DFT results

A free-standing 2D crystal of TeAsI (P21/m, No. 11) (1 ML) was studied in r2SCAN+D3(BJ), where its E_vac − E_CBM equals 4.34 eV.
The (100) surface of Zn2CdSeTe2 (I-4m2, No. 119) (10.7 Å thick layer) was studied in HSEsol, where its E_vac − E_CBM equals 3.73 eV.
A (001) thin film of zirconium dioxide (thickness ≈ 8 Å, Se substituted for the outermost O) was studied in PBE0@PBE, where its E_vac − E_CBM equals 4.15 eV.
Within r2SCAN+D3(BJ)-ATM, the (11-20) surface of Na2TiTeO6 (R-3) (5.4 Å film) is found to have an E_vac − E_CBM of 3.44 eV.
Within r²SCAN, the (110) surface of AlGa2N3 (C2221, No. 20) (12.7 Å thick layer) is found to have an E_vac − E_CBM of 5.55 eV.
The (001) surface of CoI2O6 (P21, No. 4) (9.3 Å thick layer) was studied in HSE, where its E_vac − E_CBM equals 2.34 eV.
Within HSE, the (11-20) surface of Al3In2P3Sb2 (R3m, No. 160) (8.3 Å thick layer) is found to have an E_vac − E_CBM of 3.84 eV.
The (010) surface of Ga3In2P4As (Cm, No. 8) (6.0 Å thick layer) was studied in MS-PBEl, where its E_vac − E_CBM equals 4.60 eV.
Within r²SCAN, the (11-20) surface of IrKSe2 (R-3m, No. 166) (9.7 Å thick layer) is found to have an E_vac − E_CBM of 3.22 eV.
Within r2SCAN+D3(BJ), a free-standing 2D crystal of beryllium selenide is found to have an E_vac − E_CBM of 2.43 eV.
The (010) surface of CdHgSeTe (Pmc21) (7.7 Å film) was studied in HSE, where its E_vac − E_CBM equals 3.94 eV.
The (100) surface of GaBaSbF (P4/nmm, No. 129) (9.6 Å thick layer) was studied in optB88-vdW, where its E_vac − E_CBM equals 3.35 eV.
The (110) surface of PtLaAs (I41md, No. 109) (5.9 Å thick layer) was studied in HSE, where its E_vac − E_CBM equals 3.21 eV.
The (010) surface of La4N2O3 (C2/m, No. 12) (3.7 Å thick layer) was studied in r2SCAN+rVV10, where its E_vac − E_CBM equals 1.33 eV.
A phosphorus-on-sulfur substitution (site 2 of 5) in a sheet of Sn4ZrS10 (on 1 of 20 sublattice sites) was studied in HISS (remark: doubtful), where its E_vac − E_CBM equals 5.74 eV.
Within GGA-PBEsol, the (100) surface of W2SrBaO8 (I-4m2, No. 119) (11.8 Å thick layer) is found to have an E_vac − E_CBM of 2.86 eV.
Within LDA, the (11-20) surface of SnPb3S3Se (R3m, No. 160) (6.3 Å thick layer) (remark: doubtful: the cell's symmetry or starting geometry may have kept it from a lower structure) is found to have an E_vac − E_CBM of 4.13 eV.
Within SCAN+rVV10, the (11-20) surface of AlBN2 (R3m, No. 160) (5.7 Å thick layer) is found to have an E_vac − E_CBM of 2.43 eV.
A free-standing 2D crystal of ZrSeHI (R3m, No. 160) (1 ML) was studied in rev-vdW-DF2 (remark: doubtful), where its E_vac − E_CBM equals 2.90 eV.
The (10-10) surface of strontium zinc oxide (P3121, No. 152) (16.3 Å thick layer) was studied in HISS, where its E_vac − E_CBM equals 1.55 eV.
A free-standing 2D crystal of Mo3WSe4Te4 (Cm, No. 8) (2-layer stack) was studied in r2SCAN+D3(BJ)-ATM (remark: doubtful), where its E_vac − E_CBM equals 4.90 eV.
Within r2SCAN+rVV10, the (110) surface of Sr2MgSb2 (Cmc21) (9.2 Å film) is found to have an E_vac − E_CBM of 2.19 eV.
Within LDA, a sheet of Sn4Ge4Se5Te3 (Pm) (2 layers) (remark: doubtful) is found to have an E_vac − E_CBM of 4.03 eV.
The (100) surface of RbCs2I3 (Immm, No. 71) (10.6 Å thick layer) was studied in HSE12s, where its E_vac − E_CBM equals 1.53 eV.